[r2SCAN with semicore states] amorphous InGaZnO4, O atom (bonded to 3 In and 1 Zn at 2.00 to 2.20 Å), defect-free, quenched sample 2 (remark: such values missed their lab check; a learned potential made the glass): quadrupole coupling C_Q of ¹⁷O = -1.58 MHz